With HSE06 hybrid DFT, we obtain for ThPaSi2O8 in I-4m2 a theoretical least direct gap of 3.09 eV.

With HSE06 hybrid DFT, we obtain for C6H15SSb in P31c a theoretical band gap of 4.92 eV.

Calculations on beta-GaO(OH) in Pmn21 with r2SCAN meta-GGA yield an elastic constant (C44) of 130 GPa, an elastic constant (C55) of 88.5 GPa and an elastic constant (C66) of 83.0 GPa.

Calculations on Ba2Cu2ThS5 in C2/m with r2SCAN meta-GGA yield a hole mass (along b) of 0.73 m_e, a hole mass (at 4° from a) of 1.5 m_e and a hole mass (at 4° from the normal to the ab plane) of 5.7 m_e.

Calculations on NiHf4Ge4 in C2/m with r2SCAN meta-GGA yield a states at Fermi level with spin-orbit coupling of 0.50 per eV per atom.

With r2SCAN meta-GGA, we obtain for GaNi5P2 in Immm an interband ε2 (3 eV) of 9.0 and an interband ε2 (5 eV) of 8.8.

With r2SCAN+rVV10, we obtain for Pd3CrTe8 in C2/m a volume of 25.0 Å³ per atom.

With r2SCAN meta-GGA, we obtain for Cu2Ni5La5 in C2/m a nearest neighbours (Ni–Cu) of 2.47 Å, a nearest neighbours (Ni–Ni) of 2.54 Å and a nearest neighbours (La–Ni) of 2.84 Å.

With r2SCAN meta-GGA, we obtain for SnGaPd3 in P2_1/m a mean Bader basin volume (Pd) of 17.4 Å³, a mean Bader basin volume (Ga) of 11.9 Å³ and a mean Bader basin volume (Sn) of 17.4 Å³.

Calculations on PdLaSrGe2 in C2/m with r2SCAN meta-GGA yield a reflectance (450 nm) of 40 %, a reflectance (550 nm) of 42 %, a reflectance (633 nm) of 45 % and a reflectance (650 nm) of 45 %.

Calculations on SrRh2 in P63/mmc with r2SCAN meta-GGA yield a formation energy of -0.27 eV per atom.

Calculations on BiPt2 in C2/m with r2SCAN meta-GGA yield a states at the Fermi level per eV per atom of its element (Pt 5d) of 0.48, a states at the Fermi level per eV per atom of its element (Bi 6s) of 0.040 and a states at the Fermi level per eV per atom of its element (Bi 6p) of 0.36.

Calculations on U2Tl3KS6 in C2/m with r2SCAN+rVV10 yield a mean Bader basin volume (K) of 20.1 Å³, a mean Bader basin volume (Tl) of 31.2 Å³, a mean Bader basin volume (U) of 20.1 Å³ and a mean Bader basin volume (S) of 29.7 Å³.

With r2SCAN meta-GGA, we obtain for InMg3 in Pmmm a permittivity at 633 nm (ε1) of -33 and a permittivity at 633 nm (ε2) of 19.

With r2SCAN shifted to the HSE06 gap, we obtain for Sr2YbOsO6 in P21/c a refractive index at 589 nm (perpendicular to the ab plane) of 2.24, a refractive index at 589 nm (along a) of 2.52 and a refractive index at 589 nm (along b) of 2.64.

Calculations on V2HfB6 in P6/mmm with r2SCAN meta-GGA yield a formation energy of -0.80 eV per atom.

Calculations on Mn2NbTi6 in C2/m with r2SCAN meta-GGA yield a states at the Fermi level of 1.05 per eV per atom.

With r2SCAN meta-GGA, we obtain for Y3Ga4 in Cmcm a mean interband ε2 from 800 to 2500 nm of 42.

Calculations on GaAuLa2 in P2_1/m with r2SCAN meta-GGA yield a mean Bader basin volume (La) of 25.3 Å³, a mean Bader basin volume (Au) of 32.2 Å³ and a mean Bader basin volume (Ga) of 29.8 Å³.

With r2SCAN meta-GGA, we obtain for ordered Hf1.5Zr1.5Pt2 in Pm a formation energy of -0.89 eV per atom.

With r2SCAN+rVV10, we obtain for IrCs2I2Br4 in I4/mmm an electrons per atom (filled shells, Cs 5p) of 6.0, a band centre from the Fermi level (filled shells, Cs 5p) of -7.15 eV, an electrons per atom (filled shells, Ir 5d) of 7.5, a band centre from the Fermi level (filled shells, Ir 5d) of -2.59 eV, an electrons per atom (filled shells, I 5p) of 5.2 and a band centre from the Fermi level (filled shells, I 5p) of -1.61 eV.

With r2SCAN meta-GGA, we obtain for NiAgIn in Cmcm a permittivity at 633 nm (ε1) of -1.6 and a permittivity at 633 nm (ε2) of 12.

With r2SCAN meta-GGA, we obtain for Al3CuTb3Ge2 in P-62m a formation energy of -0.74 eV per atom.

Calculations on Mg3Ga3Sn in Cmmm with r2SCAN meta-GGA yield a states at the Fermi level per eV per atom of its element (Ga 4s) of 0.12, a states at the Fermi level per eV per atom of its element (Ga 4p) of 0.31, a states at the Fermi level per eV per atom of its element (Sn 5s) of 0.037 and a states at the Fermi level per eV per atom of its element (Sn 5p) of 0.44.